TeSe2 [R-3m] by r²SCAN+rVV10 => linear pressure coefficient of Eg -64.9 meV/GPa, calculated V(dE_g/dV) 1.35 eV, calculated derivative of the smallest direct gap with respect to ln V 2.89 eV, incompressibility K 20.8 GPa
PtCOCl2 [P42/m] by r²SCAN+rVV10 => linear pressure coefficient of Eg -174 meV/GPa, calculated V(dE_g/dV) 1.97 eV, calculated derivative of the smallest direct gap with respect to ln V 2.00 eV, incompressibility K 11.3 GPa